Simulation summary

When CO2 (Pa-3) (at 1 GPa) is calculated with HLE17, the theoretical min. direct gap is 8.524 eV.

When VNa3Te4 (#215) is calculated with DFT (PBEsol), the theoretical min. direct gap is 1.139 eV.